formula & symmetry & system & functional & remark & result \\
\hline
bare Ru(0001) & - & chlorotrimethylsilane adsorbed, 1.01 nm² cell & r²SCAN+rVV10 & - & change in the surface-normal dipole moment per cell on adsorption, positive if its positive end is on the vacuum side 0.73 e Å; adsorption-induced change in work function, ΔW -1.32 eV; zero-point vibrational energy correction to E$_{ads}$ -0.02 eV; entropy change upon adsorption within the harmonic approximation, T = 250 °C, p = 1 bar -149 J/(mol K) \\
a-SiO$_2$ (4.1 OH/nm²) & - & reaction [C3H8Si]H* + RuO4 → [C3H8Si]ORuO2(OH)* at a full inhibitor layer of (dimethylamino)trimethylsilane (bound by SiMe3(NMe2) + H* → SiC3H9* + C2H7N; 2.8 per nm²), A = 1.45 nm², P = 10 Pa & transition-state theory on HSE06-D3(BJ)//r²SCAN+rVV10 & not checked against measurements; an unconfirmed saddle; one patch of a glass that a learned potential made; the slab has a lower form; with estimated vibrations & Arrhenius parameter E$_a$ for the rate constant from the adsorbed state at 250 °C 1.02 eV; base-10 logarithm of the unimolecular rate constant from the adsorbed state in s⁻¹ at 250 °C 2.2; lg(k$_{rev}$/s⁻¹), T = 250 °C -7.7; log10 of the gross forward rate per site in s⁻¹ at 250 °C, not corrected for the reverse reaction -6.2 \\
free-standing (110) slab of polar orthorhombic (Pca21) ZrO$_2$ with 10 cation layers & - & polar axis along c, clean surfaces & r²SCAN+rVV10 & not checked against measurements & mean cation Bader charge Q$_B$ in cation layer 1 from the surface, averaged over the upper and lower faces 2.59 e; mean cation Bader charge Q$_B$ in cation layer 2 from the surface, averaged over the upper and lower faces 2.67 e; mean cation Bader charge Q$_B$ in cation layer 3 from the surface, averaged over the upper and lower faces 2.68 e; mean cation Bader charge Q$_B$ in cation layer 4 from the surface, averaged over the upper and lower faces 2.68 e; mean cation Bader charge Q$_B$ in cation layer 5 from the surface, averaged over the upper and lower faces 2.68 e \\
TaP & I41md & free-standing 0.98 nm diameter [100] nanowire, 16 atoms per repeat, as Ta8P8, 300 K, current along the wire & r2SCAN meta-GGA & not checked against measurements; magnetic here, unlike the bulk, perhaps spuriously & ballistic-limit conductance (chemical potential shift Δμ = -0.2 eV) 1.48 G₀; ballistic-limit conductance (chemical potential shift Δμ = -0.1 eV) 2.27 G₀; ballistic-limit conductance (chemical potential shift Δμ = +0.1 eV) 1.62 G₀; ballistic-limit conductance (chemical potential shift Δμ = +0.2 eV) 2.60 G₀ \\